Simulation summary

HfPTe in Immm by r2SCAN meta-GGA -> Vzz(Te) 10.6 ×10²¹ V/m², (Vxx − Vyy)/Vzz at the Te site 0.12
Tl2VBr5Cl in I4mm, No. 107 by HSE06 hybrid DFT -> maximum magnitude of the atomic-sphere moment μ(V) 0.97 μ_B
Cs2Sn2ICl5 in Amm2, No. 38 by r²SCAN + spin-orbit coupling -> r²SCAN bandgap including SOC 1.06 eV
KMgPuBr6 in P-31c by r²SCAN+U -> magnetisation μ0M 0.18 T
La2ScPd4Sb3 in P-4m2 by r2SCAN meta-GGA -> unscreened plasma frequency 2.34 eV, Fermi-surface rms average of vF 3.34 ×10⁵ m/s, resistivity–mean free path product (ρλ) 32.4 ×10⁻¹⁶ Ω m², smallest principal plasma frequency 1.58 eV, largest principal value of ωp 2.64 eV, product of resistivity and electron mean free path along the most favourable axis 26.3 ×10⁻¹⁶ Ω m²
Y2CuSi3 in Imm2, No. 44 by r2SCAN meta-GGA -> average interband ε₂ between 800 and 2500 nm 23
Ti4ZnSiN2 in P-6m2, No. 187 by r2SCAN meta-GGA -> E_f -1.22 eV atom⁻¹
Zr3CoCu2 in Cmmm by r2SCAN meta-GGA -> volume per atom 17.1 A^3/atom